## NaHgAs (P6₃/mmc, hexagonal)
GGA-PBE results
heat of formation: -0.25 eV/atom

## CuFeGeO₄ (Imma, orthorhombic)
r²SCAN+rVV10 results
atomic volume: 10.4 Å^3/atom

## LiLuTe2 (P-3m1)
HSE06 hybrid DFT results
computed VBM–CBM gap: 1.68 eV

## barium hexafluorostannate (BaSnF₆) (Fm3̄m, cubic)
GGA-PBE results
heat of formation: -3.07 eV/atom

## LiMnF₄ (P2₁/c, monoclinic)
r²SCAN+U results
calculated density: 3.50 g/cm^3
energy relative to the most stable decomposition products: -35 meV/atom

## chromium tetraboride (CrB₄) (P4₂/mnm, tetragonal)
r2SCAN meta-GGA results
heat of formation: 0.19 eV/atom

## Co₅Fe₄Ge₃O₁₆ (C2, monoclinic)
r2SCAN meta-GGA results
atomic volume: 10.4 Å^3/atom

## Li₅Pd₆Pb₃ (Cm, monoclinic)
r2SCAN meta-GGA results
calculated density: 8.90 g/cm^3
energy relative to the most stable decomposition products: 85 meV/atom
cohesive energy (E_coh): 3.28 eV/atom
total DOS at the Fermi energy: 0.34 per eV per atom

## Er₃NiSi₅ (P6̄2m, hexagonal)
r2SCAN meta-GGA results
remark: 4f levels left out
computed VBM–CBM gap: 0.00 eV

## Ba4Mo9S22 (Cm)
r²SCAN+rVV10 results
calculated density: 4.72 g/cm^3
energy relative to the most stable decomposition products: 97 meV/atom
cohesive energy (E_coh): 4.96 eV/atom

## Ni2F5 (C2/c)
GGA-PBE results
maximum local moment m_max: 1.56 Bohr magnetons
μ_0M: 0.00 T
magnitude of the spin polarization at the Fermi level: 0.0 %
ferromagnetic stabilization energy relative to the lowest competing magnetic order: -19 meV per magnetic atom

## K₂CoI₄ (I4̄2m, tetragonal)
r2SCAN meta-GGA results
atomic volume: 58.3 Å^3/atom

## MgS (F-43m)
HSE06 hybrid DFT results
magnetic moment per atom: 0.00 μB/atom

## barium zinc orthosilicate (BaZnSiO₄) (P6₃, hexagonal)
r²SCANh results
heat of formation: -2.82 eV/atom

## U₆Be₂Al (P6/mmm, hexagonal)
r2SCAN meta-GGA results
heat of formation: -0.04 eV/atom

## SrZn(CO₃)₂ (I4̄2d, tetragonal)
r2SCAN meta-GGA results
atomic volume: 12.4 Å^3/atom

## MgZn₂BeTe₄ (Pm, monoclinic)
HSEsol results
computed direct band gap: 2.53 eV
calculated density: 5.08 g/cm^3
energy relative to the most stable decomposition products: 47 meV/atom

## dipotassium hexafluorotitanate (K₂TiF₆) (Fm3̄m, cubic)
HSE06 hybrid DFT results
magnetic moment per atom: 0.00 μB/atom

## Ba₅Fe₁₁O₂₀(BO₃) (R3, rhombohedral)
r2SCAN meta-GGA results
calculated density: 4.79 g/cm^3
energy relative to the most stable decomposition products: 21 meV/atom
cohesive energy (E_coh): 5.48 eV/atom

## IrBe₂ (P6̄2m, hexagonal)
GGA-PBE results
atomic volume: 10.9 Å^3/atom

## Lu₂Sn₃Ge (I4₁md, tetragonal)
r2SCAN meta-GGA results
calculated density: 9.09 g/cm^3
cohesive energy (E_coh): 4.23 eV/atom
total DOS at the Fermi energy: 0.379 per eV per atom

## KMoO₃ (Pm3̄m, cubic)
HSE06 hybrid DFT results
computed VBM–CBM gap: 0.00 eV

## trigonal cesium nonachlorodibismuthate (P3̄m1, trigonal)
r2SCAN meta-GGA results
magnetic moment per atom: 0.00 μB/atom

## Sr₂Hf₂Ta₂O₁₁ (P1̄, triclinic)
HSE06 hybrid DFT results
atomic volume: 12.7 Å^3/atom